Calculated properties

Formula	Symmetry	Case	Method	Remark	Result
NiCuAl₂	P4/mmm	+2% biaxial strain in the (001) plane	MACE-MPA-0 (machine-learned potential)	-	strain energy per atom 2.690 meV/atom; mean in-plane stress σ∥ (positive = tensile) 1.797 GPa
IrNi5Cu2Al8	Cmmm	+1% biaxial strain in the (001) plane	SevenNet-l3i5 (machine-learned potential)	-	strain energy per atom 1.755 meV/atom; mean in-plane stress σ∥ (positive = tensile) 2.169 GPa
HfTiSi₂O₈	Pmmm	-3% biaxial strain in the (010) plane	r2SCAN meta-GGA	doubtful	strain energy per atom 41.03 meV/atom
ordered GeS₀.₅Se₀.₅	-	isolated sheet, -2.4% biaxial strain in its plane	PET-OMat-S (machine-learned potential)	-	strain energy per atom 7.679 meV/atom; average in-plane stress (tensile positive) -1.313 N/m
GeSe	-	sheet, +0.8% biaxial strain in its plane	PET-OMAD-S (machine-learned potential)	-	strain energy per atom 1.014 meV/atom; average in-plane stress (tensile positive) 0.492 N/m
Ge₄Si₃	R3m	-2.4% biaxial strain in the (0001) plane	Tersoff (force field)	-	strain energy per atom 15.74 meV/atom; mean in-plane stress σ∥ (positive = tensile) -5.072 GPa
In₄Al₂P₃Sb₃	P3m1	+2.25% uniaxial strain along [0001]	MACE-MPA-0 (machine-learned potential)	-	strain energy per atom 3.272 meV/atom; longitudinal stress in uniaxial tension (+) or compression (−) 1.575 GPa
wurtzite SiGe	P63mc	+2.4% biaxial strain in the (0001) plane	vdW-DF-cx	-	strain energy per atom 14.42 meV/atom; mean in-plane stress σ∥ (positive = tensile) 4.210 GPa
SrTaNb₂C₆	Cm	-1.2% biaxial strain in the (010) plane	PET-MAD-S 1.6 (machine-learned potential)	-	strain energy per atom 2.749 meV/atom; mean in-plane stress σ∥ (positive = tensile) -3.039 GPa
RbNaHI	P4mm	+1% uniaxial strain along [001]	PBE+D3	-	strain energy per atom 0.247 meV/atom; longitudinal stress in uniaxial tension (+) or compression (−) 0.226 GPa
Zn₃S₂Se	P3m1	+3.6% biaxial strain in the (0001) plane, other dimensions held	MACE-MPA-0 (machine-learned potential)	-	strain energy per atom 24.22 meV/atom; mean in-plane stress σ∥ (positive = tensile) 4.608 GPa
WMo	Ama2	-1.2% uniaxial strain along [010]	r2SCAN meta-GGA	-	strain energy per atom 2.110 meV/atom; longitudinal stress in uniaxial tension (+) or compression (−) -3.411 GPa
w-BN	-	-2% uniaxial strain along [11-20]	PBE+D3	-	strain energy per atom 7.059 meV/atom; longitudinal stress in uniaxial tension (+) or compression (−) -19.40 GPa
BaSrHfTiO6	Pmm2	-4.5% biaxial strain in the (001) plane, other dimensions held	DFT-LDA	-	strain energy per atom 87.63 meV/atom; mean in-plane stress σ∥ (positive = tensile) -26.49 GPa
trigonal Te	P3121	-1% biaxial strain in the (0001) plane	DFT-LDA	-	strain energy per atom 1.045 meV/atom; mean in-plane stress σ∥ (positive = tensile) -0.519 GPa
Ni4SiGeO8	F-43m	-3% biaxial strain in the (001) plane	rigid-ion Morse (force field)	-	strain energy per atom 19.08 meV/atom; mean in-plane stress σ∥ (positive = tensile) -11.02 GPa
LiInO2	I41/amd	+3.6% biaxial strain in the (001) plane, other dimensions held	DFT (PBEsol)	-	strain energy per atom 24.42 meV/atom; mean in-plane stress σ∥ (positive = tensile) 9.376 GPa
NaCl-type TlI	-	-0.5% biaxial strain in the (001) plane	WC	-	strain energy per atom 0.396 meV/atom; mean in-plane stress σ∥ (positive = tensile) -0.327 GPa
ScBi₂FeO₆	R3	+2.4% biaxial strain in the (0001) plane	PET-OMat-S (machine-learned potential)	-	strain energy per atom 12.65 meV/atom; mean in-plane stress σ∥ (positive = tensile) 5.978 GPa
Mn₄GaAlB₄	C2/m	+1% biaxial strain in the (010) plane	CHGNet 0.3.0 (machine-learned potential)	-	strain energy per atom 1.344 meV/atom; mean in-plane stress σ∥ (positive = tensile) 2.192 GPa
FeCo2Pt	P2/m	+2.25% shear strain between [010] and [100]	CHGNet 0.3.0 (machine-learned potential)	-	strain energy per atom 0.701 meV/atom; shear stress 0.826 GPa
zinc-blende AlP	-	+2.25% shear strain between [110] and [001]	PET-OMAD-S (machine-learned potential)	-	strain energy per atom 1.866 meV/atom; shear stress 1.274 GPa
NiPd₃Ge₄	Pm	+2.4% biaxial strain in the (001) plane, other dimensions held	MACE-MPA-0 (machine-learned potential)	-	strain energy per atom 13.34 meV/atom; mean in-plane stress σ∥ (positive = tensile) 5.300 GPa
In3AuSn	Cm	-2.4% biaxial strain in the (001) plane	DFT (PBEsol)	doubtful	strain energy per atom 5.213 meV/atom